At the DFT-PBEsol level, Zr2HfCo2S8 [C2/m] shows a mean distance from the Co site to its 5 nearest neighbours of 2.266 Å.

At the DFT (r2SCAN) level, alpha-dimagnesium tricarbide (+1% biaxial strain in the (001) plane) shows a volume of 12.6 Å³/atom.

According to DFT (r2SCAN), TiPtPb [F-43m] has a bulk modulus of 136 GPa.

According to DFT (r2SCAN), Ti2MgO4 [Cmcm] (+1.5% biaxial strain in the (001) plane) has a longest distance from Mg to its first shell of neighbours of 2.222 Å and a strain normal to the (001) plane of -1.010 %.

According to HSE12s, Ag3AuSb4Te4 [P-1] (P-1 order with 50% unlike pairs) has a density of states within about 0.4 eV of the Fermi level of 0.237 states/eV per atom.

According to DFT (r2SCAN), cubic antiperovskite Ca3GeO [Pm-3m] has a shear modulus (Hill average) of 55.56 GPa, a Young's modulus (Hill average) of 129.5 GPa, an elastic constant C11 of 140.4 GPa, an elastic constant C12 of 26.67 GPa and an elastic constant C44 of 54.69 GPa.

According to SCAN, PtZrO4 [I41md] (remark: doubtful: it includes the strain energy of another functional's geometry) has an energy of formation of -2.21 eV/atom.

At the TM level, Cu5Ta [P-62m] (+3% uniaxial strain along [0001], other dimensions held) shows a density of states within about 0.2 eV of the Fermi level of 0.406 states/eV per atom.

At the DFT-PBEsol level, Ni2Pt2CoFe3 [Pmmm] (-1.5% uniaxial strain along [100]) shows a density of states within about 0.2 eV of the Fermi level of 0.785 states/eV per atom, a spin polarisation near the Fermi level of -41.50 %, a largest spin moment on one atom of 2.788 μB, an energy relative to the unstrained cell of 1.694 meV/atom and a uniaxial stress, positive in tension of -2.783 GPa.

According to DFT (r2SCAN), Al3Cu8CoTi4 [P4/mmm] (at 12 GPa) has a net moment of 0.31 μB/atom.

According to DFT (r2SCAN), PtHfSr2O6 [C2/m] (at 10 GPa) (remark: doubtful) has a mean electron mass of 0.48 m_e.

According to hybrid DFT (HSE06), Al3SbO7 [R3m] has a computed smallest direct gap of 4.311 eV and a hole mass (harmonic mean over directions) of 2.440 m_e.

According to AM05, B1 columbium carbide has a bulk modulus of 320 GPa. In experiments on NbC (Fm-3m), the bulk modulus is 307 GPa (initial value from lattice parameter compression, shock-based marker pressure scale, high-pressure X-ray diffraction).

At the DFT-PBEsol level, PbRaCl6 [R-3] (remark: without LO-TO splitting) shows a top optical phonon of 260 cm-1.

According to BEEF-vdW, V5Ti [Cmmm] has a density of states within about 0.2 eV of the Fermi level of 1.820 states/eV per atom.

According to rev-vdW-DF2, Ga4In2Te5Se [Cm] (+1.5% biaxial strain in the (010) plane) has a volume of 32.1 Å³/atom.